Computed values

Calculations on Ag_5/ML-MoSe<sub>2</sub> (ML = monolayer) (lowest-energy 3D or upright configuration) with r2SCAN+rVV10 (remark: the program warned about an electronic state) yield a shortest Ag-Ag bond length in the cluster of 2.67 Å, a min. distance to a surface selenium atom of 2.67 Å, a cluster net charge from Bader analysis of 0.36 e, a cluster-projected net spin moment, Hirshfeld scheme of 0.5 μB and an E<sub>adh</sub>, frozen free-cluster reference (positive = bound) of 2.30 eV.